Simulation summary

SevenNet-0+D3(BJ) (machine-learned potential) gives InAlPAs (P3m1) (+1% isotropic strain within the (0001) plane) a lowest zone-center optical phonon frequency (negative if imaginary) of 64.41 1/cm.
PBE predicts that TaWMoAl (F-43m) has a lowest zone-center optical phonon frequency (negative if imaginary) of 98.97 1/cm.
PBE gives V₃Ni₂Si (Fd-3m) a lattice parameter a of 10.63 Å.
PBEsol predicts that Y₂NiAlO₆ (R-3) has a heat of formation of -2.80 eV per atom.
PBEsol gives VNbN₂ (P-6m2) (+3% isotropic strain within the (11-20) plane) (remark: doubtful: it includes the strain energy of another functional's geometry) an energy difference ΔE with respect to the unstrained lattice of 50.03 meV atom⁻¹.
PBEsol gives Sc₂AlN₃ (P-3m1) a calculated band-gap energy of 0.26 eV.
PW91 predicts that Al2NP (P3m1) (+1.2% uniaxial strain along [1-100]) (remark: doubtful: the k-mesh, or the interpolation on it, may be too coarse) has a lowest zone-center optical phonon frequency (negative if imaginary) of 147.5 1/cm.
PBEsol predicts that a two-dimensional structure of HfSeTe (biaxial strain ε_∥ = +6%) (remark: without LO-TO splitting) has a highest-frequency Γ mode without LO–TO splitting of 185 1/cm.
PBEsol gives Li₂IrZn (F-43m) (remark: doubtful) a mass density of 8.631 g/cm^3.
AM05 gives In₄NPAs₂ (P1) (ordered P1 structure with 58% unlike-atom pairs) an E − E(Cm order, 46% unlike pairs) of -9.079 meV atom⁻¹.
PBEsol predicts that WMoO₆ (Pm) (+1.5% isotropic strain within the (001) plane) has a calculated lowest direct band-gap energy E_dir of 2.474 eV.
PET-MAD-S 1.6 (machine-learned potential) predicts that TaWCSi (R3m) has a volume of 13.3 Å³/atom.
PBE gives WTiO₄ (Cmmm) (-4.5% isotropic strain within the (100) plane) an average DOS within approximately ±0.2 eV of the Fermi level of 0.578 states/eV per atom, an energy difference ΔE with respect to the unstrained lattice of 89.60 meV atom⁻¹ and an average of the two in-plane principal stresses (tension taken as positive) of -31.40 GPa.
r2SCAN gives MgPb (Pmma) (+1.5% isotropic strain within the (001) plane) (remark: without LO-TO splitting) a highest-frequency Γ mode without LO–TO splitting of 166 1/cm.
HSE06@PBE predicts that BaAlGeH (P3m1) has a calculated lowest direct band-gap energy E_dir of 1.696 eV.
SevenNet-l3i5 (machine-learned potential) gives InGa₄AlN₆ (Cm) a volume of 12.2 Å³/atom.
PW91 gives TiW (Cmmm) an average DOS within approximately ±0.2 eV of the Fermi level of 1.417 states/eV per atom and an average v_F of 3.999 10⁵ m/s.
WC predicts that hexagonal sodium antimonide (-0.75% isotropic strain within the (0001) plane) has an electron effective mass m* of 0.07 m_0.
WC predicts that ZrNbN₂ (Imma) has an average DOS within approximately ±0.4 eV of the Fermi level of 0.396 states/eV per atom.
LDA predicts that NaSn₃ (Pm-3m) has a volume of 24.6 Å³/atom.
PBEsol predicts that TaPtAl₂ (I4/mmm) (remark: without LO-TO splitting) has a highest-frequency Γ mode without LO–TO splitting of 319 1/cm.
LDA (VWN) gives FeCoNi (P3m1) an average DOS within approximately ±0.2 eV of the Fermi level of 1.069 states/eV per atom, an average v_F of 2.446 10⁵ m/s, a spin polarization near the Fermi level of -63.25 % and a largest atomic spin magnetic moment of 2.583 Bohr magnetons.
PBEsol gives TaNbV₂O₁₀ (P4) (uniaxial [001] strain of +0.8%) a calculated band-gap energy of 1.68 eV.
LAK predicts that InTaCl₈ (P2) (remark: doubtful) has an orientationally averaged effective hole mass (harmonic average) of 2.696 m_0.
MACE-MPA-0 (machine-learned potential) predicts that K₂OsCl₃Br₃ (Fmm2) has a volume of 30.8 Å³/atom.
GFN1-xTB (tight binding) predicts that a two-dimensional structure of molybdenum disulfide (uniaxial strain ε_yy = -1.6%, y in-plane and ⊥ shortest lattice vector) has a lowest zone-center optical phonon frequency (negative if imaginary) of 241.7 1/cm.
r2SCAN+D4 predicts that a two-dimensional structure of Sb₂Se₂Te has an orientationally averaged effective hole mass (harmonic average) of 0.668 m_0.
PET-OMat-S (machine-learned potential) gives InGaN2 (Cm) (+3% uniaxial strain along [001]) an energy difference ΔE with respect to the unstrained lattice of 8.865 meV atom⁻¹ and an axial stress under uniaxial loading (tensile positive) of 6.907 GPa.
r2SCAN gives Co2ZrO5 (Cmcm) a largest atomic spin magnetic moment of 3.020 Bohr magnetons.
MACE-MPA-0 (machine-learned potential) predicts that cobalt monosilicide (P6₃/mmc) (atoms initially in the NiAs-type arrangement) has a heat of formation of -0.35 eV per atom. As measured, CoSi (FeSi type, P213) has a formation enthalpy of -24 kcal/mol.
rev-vdW-DF2 predicts that Li₅PS₄Cl₂ (Amm2) (+1.5% strain along [010], no Poisson relaxation) (remark: doubtful) has an orientationally averaged effective hole mass (harmonic average) of 1.512 m_0.
WC predicts that TaSi (Fm-3m) (remark: without LO-TO splitting) has a highest-frequency Γ mode without LO–TO splitting of 368 1/cm.